DFT results

Task: estimate the GGA-PBEsol result for Cs2BaZn2S4 (space group C2/m, no. 12).
Answer: crystal density 4.216 g/cc, mean nearest-neighbour distance 2.644 Å, a 16.34 Å, b lattice parameter 4.137 Å, cell length c 8.380 Å and conventional unit-cell parameter β 113.0 degrees

Task: estimate the rVV10 result for ZnCoSe2 (space group P-4m2, no. 115) (remark: not the ground state).
Answer: crystal density 5.404 g/cc, mean nearest-neighbour distance 2.499 Å, a 3.993 Å, cell length c 5.438 Å and average Zn-site bond length (8 nearest neighbors) 2.661 Å

Q: What does r²SCAN give for Mn3In2Si (space group Cmmm, no. 65)?
A: The crystal density is 7.311 g/cc, the mean nearest-neighbour distance is 2.572 Å, the a is 4.418 Å, the b lattice parameter is 13.44 Å and the cell length c is 3.232 Å.

Q: What does r²SCAN give for Mg2Sc3GaO8 (space group R-3m, no. 166)?
A: The crystal density is 3.897 g/cc, the mean nearest-neighbour distance is 2.023 Å, the a is 6.170 Å, the cell length c is 14.78 Å and the average Sc-site bond length (6 nearest neighbors) is 2.108 Å.

Task: estimate the GGA-PBEsol result for Ti2MoIr2CoAl2 (space group P-4m2, no. 115).
Answer: crystal density 10.37 g/cc, mean nearest-neighbour distance 2.603 Å, a 4.263 Å, cell length c 6.073 Å and average Mo-site bond length (8 nearest neighbors) 2.633 Å

Q: What does r²SCAN give for HfNb3N4 (space group C2/m, no. 12)?
A: The crystal density is 9.570 g/cc, the mean nearest-neighbour distance is 2.235 Å, the a is 12.70 Å, the b lattice parameter is 2.971 Å, the cell length c is 5.162 Å and the conventional unit-cell parameter β is 113.9 degrees.

Task: estimate the r2SCAN+D3(BJ) result for Zr2NbS3Te3 (space group P3m1, no. 156).
Answer: crystal density 5.538 g/cc, mean nearest-neighbour distance 2.684 Å, a 3.698 Å, cell length c 19.10 Å and average Zr-site bond length (6 nearest neighbors) 2.717 Å

Q: What does r²SCAN give for WTeO6 (space group P2/m, no. 10)?
A: The crystal density is 5.787 g/cc, the mean nearest-neighbour distance is 1.894 Å, the a is 7.276 Å, the b lattice parameter is 7.574 Å, the cell length c is 7.314 Å and the conventional unit-cell parameter β is 119.5 degrees.

Q: What does GGA-PBEsol give for DyHgPb (space group F-43m, no. 216)?
A: The crystal density is 11.08 g/cc, the mean nearest-neighbour distance is 3.028 Å, the a is 6.992 Å and the average Hg-site bond length (8 nearest neighbors) is 3.028 Å.

Q: What does GGA-PBEsol give for UHf2O6 (space group C2/m)?
A: The crystal density is 9.240 g/cc, the mean nearest-neighbour distance is 2.036 Å, the a is 10.53 Å, the b lattice parameter is 3.870 Å, the cell length c is 7.036 Å and the conventional unit-cell parameter β is 120.0 degrees.

Task: estimate the r²SCAN result for ZrMg2Ga (space group I4/mmm, no. 139).
Answer: crystal density 4.242 g/cc, mean nearest-neighbour distance 2.851 Å, a 4.032 Å, cell length c 10.09 Å and average Mg-site bond length (12 nearest neighbors) 3.103 Å

Q: What does r²SCAN give for VPb (space group P213)?
A: The crystal density is 11.16 g/cc, the mean nearest-neighbour distance is 2.720 Å, the a is 5.356 Å and the average Pb-site bond length (13 nearest neighbors) is 3.076 Å.

Q: What does GGA-PBEsol give for Hg2Sn2AsSb3 (space group Fmm2)?
A: The crystal density is 6.834 g/cc and the mean nearest-neighbour distance is 2.695 Å.

Task: estimate the r²SCAN result for Ba2HgBi2 (space group Ibam, no. 72).
Answer: crystal density 7.355 g/cc, mean nearest-neighbour distance 3.202 Å, a 7.445 Å, b lattice parameter 14.67 Å, cell length c 7.384 Å and average Hg-site bond length (4 nearest neighbors) 3.042 Å

Task: estimate the r²SCAN result for La5Ag2Sn (space group I4/mcm).
Answer: crystal density 6.820 g/cc, mean nearest-neighbour distance 3.234 Å, a 8.559 Å, cell length c 13.68 Å and average Ag-site bond length (9 nearest neighbors) 3.250 Å

Task: estimate the GGA-PBEsol result for VCrIr6 (space group P4/mmm, no. 123).
Answer: crystal density 19.19 g/cc, mean nearest-neighbour distance 2.674 Å, a 5.356 Å, cell length c 3.788 Å and average V-site bond length (12 nearest neighbors) 2.681 Å

Task: estimate the GGA-PBEsol result for NaPrRuH6 (space group F-43m, no. 216).
Answer: crystal density 5.040 g/cc, mean nearest-neighbour distance 1.885 Å, a 7.095 Å and average Pr-site bond length (12 nearest neighbors) 2.509 Å

Q: What does r2SCAN+rVV10 give for Hf3Nb2Se9Te (space group P3m1, no. 156)?
A: The crystal density is 7.054 g/cc, the mean nearest-neighbour distance is 2.655 Å, the a is 3.673 Å, the cell length c is 31.43 Å and the average Nb-site bond length (6 nearest neighbors) is 2.677 Å.

Task: estimate the r²SCAN result for Hf2Cu2AlSiAs2 (space group P-4m2, no. 115).
Answer: crystal density 8.876 g/cc, mean nearest-neighbour distance 2.594 Å, a 3.675 Å, cell length c 9.545 Å and average Al-site bond length (8 nearest neighbors) 2.731 Å

Task: estimate the rev-vdW-DF2 result for AuHO (space group P-1).
Answer: crystal density 8.249 g/cc, mean nearest-neighbour distance 1.577 Å, a 2.869 Å, b lattice parameter 3.796 Å, cell length c 8.642 Å and average Au-site bond length (3 nearest neighbors) 2.062 Å

Task: estimate the r²SCAN result for PbTiP2O8 (space group C2/m, no. 12).
Answer: crystal density 4.695 g/cc, mean nearest-neighbour distance 1.650 Å, a 8.163 Å, b lattice parameter 5.216 Å, cell length c 7.404 Å and conventional unit-cell parameter β 93.09 degrees

Q: What does GGA-PBEsol give for GdScPb (space group I4/mmm, no. 139)?
A: The crystal density is 8.452 g/cc, the mean nearest-neighbour distance is 3.113 Å, the a is 4.436 Å, the cell length c is 16.35 Å and the average Pb-site bond length (9 nearest neighbors) is 3.151 Å.

Task: estimate the r²SCAN result for Ti3NbCN3 (space group Amm2).
Answer: crystal density 6.051 g/cc, mean nearest-neighbour distance 2.119 Å, a 3.035 Å, b lattice parameter 6.092 Å, cell length c 8.626 Å and average Ti-site bond length (6 nearest neighbors) 2.142 Å

Task: estimate the r²SCAN result for Rh2Ga2Ge (space group P-3m1).
Answer: crystal density 8.933 g/cc, mean nearest-neighbour distance 2.516 Å, a 4.134 Å, cell length c 5.249 Å and average Rh-site bond length (11 nearest neighbors) 2.666 Å

Q: What does r2SCAN+D3(BJ) give for TaWPtS6 (space group Cm)?
A: The crystal density is 7.283 g/cc, the mean nearest-neighbour distance is 2.389 Å, the a is 11.97 Å, the b lattice parameter is 3.347 Å, the cell length c is 10.22 Å and the conventional unit-cell parameter β is 123.1 degrees.

Task: estimate the r²SCAN result for RbKHgSb (space group P63mc, no. 186).
Answer: crystal density 4.806 g/cc, mean nearest-neighbour distance 3.432 Å, a 5.612 Å, cell length c 11.32 Å and shortest Hg–X distance (X any atom) 3.247 Å

Task: estimate the r²SCAN result for SnPb3 (space group Pmmn).
Answer: crystal density 7.622 g/cc, mean nearest-neighbour distance 2.932 Å, a 4.839 Å, b lattice parameter 9.729 Å, cell length c 6.851 Å and average Sn-site bond length (4 nearest neighbors) 2.936 Å

Task: estimate the r²SCAN result for Zr10MnW (space group P-1, no. 2).
Answer: crystal density 7.429 g/cc, mean nearest-neighbour distance 2.823 Å, a 5.769 Å, b lattice parameter 6.730 Å, cell length c 7.722 Å and average Mn-site bond length (8 nearest neighbors) 2.786 Å

Q: What does HSE give for Sc2O3 (space group R-3c, no. 167)?
A: The crystal density is 3.938 g/cc, the mean nearest-neighbour distance is 2.064 Å, the a is 5.325 Å, the cell length c is 14.21 Å and the shortest Sc–X distance (X any atom) is 2.064 Å.
In experiments on Sc2O3 (cubic, Ia-3), the density is 3860 kg/m³.

Task: estimate the r²SCAN result for BaAu2Si (space group R3m, no. 160).
Answer: crystal density 9.222 g/cc, mean nearest-neighbour distance 2.842 Å, a 4.465 Å, cell length c 17.50 Å and average Au-site bond length (6 nearest neighbors) 2.741 Å

Q: What does GGA-PBEsol give for Ru6Ge2Si (space group P-62m, no. 189)?
A: The crystal density is 10.77 g/cc, the mean nearest-neighbour distance is 2.519 Å, the a is 7.082 Å, the cell length c is 2.768 Å and the mean radius of the first coordination shell around the ruthenium site is 2.695 Å.

Q: What does GGA-PBEsol give for Mg3Sn2S3Te2 (space group R3m, no. 160)?
A: The crystal density is 4.739 g/cc, the mean nearest-neighbour distance is 2.758 Å, the a is 4.000 Å, the cell length c is 50.21 Å and the average Mg-site bond length (6 nearest neighbors) is 2.771 Å.